Calculated properties

Cu (Fm-3m), Ge-O pair (Ge on Cu's site and interstitial O), 108-site supercell, 3.23 Å apart, sharing 3 host neighbours, O beside 6 Cu by DFT (r2SCAN) -> nearest O–Cu separation 1.96 Å